First-principles data

tetragonal WOCl<sub>4</sub> (#79), substitutional Ta on the W site, 1 out of 5 | SCAN | net magnetic moment of the simulation cell (spin only): 0.981 Bohr magnetons | largest atomic spin magnetic moment: 0.131 Bohr magnetons
trigonal HgSnS<sub>2</sub> (#156), substitutional Bi on the S site (site 1 of 2), 1 out of 18 | r2SCAN (remark: doubtful) | net magnetic moment of the simulation cell (spin only): 0.500 Bohr magnetons | largest atomic spin magnetic moment: 0.146 Bohr magnetons